Calculated properties

At the PET-OMAD-S (machine-learned potential) level, the (11-20) facet of hexagonal niobium carbide (P63/mmc, #194) (slab thickness = 6.2 Å) shows a specific surface energy of 3.06 J m-2. Measurements on NbC (Fm-3m) find a mean surface energy of 2.35 J/m².

At the MACE-MPA-0 (machine-learned potential) level, the (101) surface of Ti4NbRu5 (P4/m) (11.2 Å film) shows a specific surface energy of 2.55 J m-2.

According to optB88-vdW, the (100) facet of orthorhombic HfNF (Pmn21, #31) (slab thickness = 5.0 Å) has a specific surface energy of 2.22 J m-2.

At the PET-OMAD-S+D3(BJ) (machine-learned potential) level, the (11-20) facet of rhombohedral InGa4Sb5 (R3m, #160) (slab thickness = 6.7 Å) shows a specific surface energy of 0.74 J m-2.

According to GGA-PBE, the (11-20) facet of trigonal TaWC (P3m1, #156) (slab thickness = 7.7 Å) (remark: doubtful: it includes the strain energy of another functional's geometry) has a specific surface energy of 3.57 J m-2.

According to PET-OMat-S (machine-learned potential), the (001) facet of tetragonal Cu2As (P4/nmm, #129) (slab thickness = 11.9 Å) has a specific surface energy of 0.63 J m-2.

At the PBE+D3(BJ) level, the (11-20) facet of rhombohedral CdZn4S4Te (R3m, #160) (slab thickness = 8.0 Å) (remark: doubtful: it includes the strain energy of another functional's geometry) shows a specific surface energy of 0.51 J m-2.

According to PBE+D3, the (110) surface of stishovite (SiO2) (P42/mnm) (9.0 Å film) (remark: doubtful: it includes the strain energy of another functional's geometry) has a specific surface energy of 1.73 J m-2. When SiO2 (phase not stated) is measured, the mean surface energy is 0.2577 J/m² (powder, filler surface in air, sum of dispersion and polar components, gravimetric wetting measurement).

At the vdW-DF-cx level, the (11-20) facet of rhombohedral InGaTe2 (R-3m, #166) (slab thickness = 4.3 Å) shows a specific surface energy of 0.33 J m-2.

At the PET-OMat-S (machine-learned potential) level, the (001) facet of B20 manganese monosilicide (P213, #198) (slab thickness = 9.0 Å) shows a specific surface energy of 2.07 J m-2.

According to revPBE, the (10-10) facet of 1T-palladium ditelluride (slab thickness = 17.7 Å) (remark: doubtful: it includes the strain energy of another functional's geometry) has a specific surface energy of 0.23 J m-2.

At the GGA-PBEsol level, the (100) surface of ZrO2 (P42/nmc) (3.6 Å film) (remark: doubtful: it includes the strain energy of another functional's geometry) shows a specific surface energy of 0.93 J m-2. In the lab, ZrO2 (tetragonal, P42/nmc) shows a mean surface energy of 0.9 J/m² (powder, nanostructure, surface enthalpy, nanocrystalline, area from XRD crystallite size, oxide melt solution calorimetry).